{"formula": "ZnTi(BO3)2", "sg": "R-3", "xc": "r²SCAN", "remark": "the crystal is unstable", "negative of the energy of reaction with solid silicon [eV per Si atom]": 2.34}
{"formula": "Zr6Rh16Si7", "sg": "Fm-3m", "case": "species: Si", "xc": "r²SCAN", "negative of the energy of reaction with solid silicon [eV per Si atom]": 1.38, "relative mass increase Δm/m_0 for the first Si uptake step [%]": 2.1}
{"formula": "MgZnTi2O6", "sg": "R3", "xc": "r²SCAN", "remark": "the crystal is unstable", "negative of the energy of reaction with solid silicon [eV per Si atom]": 2.50}
{"formula": "NpPt15Al4", "sg": "P4/m", "case": "species: Si", "xc": "r²SCAN", "negative of the energy of reaction with solid silicon [eV per Si atom]": 1.99, "relative mass increase Δm/m_0 for the first Si uptake step [%]": 1.7}
{"formula": "strontium pyrotantalate (Sr2Ta2O7)", "sg": "Cmc21", "xc": "r²SCAN", "negative of the energy of reaction with solid silicon [eV per Si atom]": 0.78, "relative mass increase Δm/m_0 for the first Si uptake step [%]": 10.7}